Calculated properties

Compound & Space group & Theory & Cell volume per atom [Å3/atom] \\
\hline
chalcopyrite cadmium germanium arsenide & - & MS2 & 25.0 \\
Li2Cr2CS & P4mm & MACE-MPA-0 (machine-learned potential) & 12.9 \\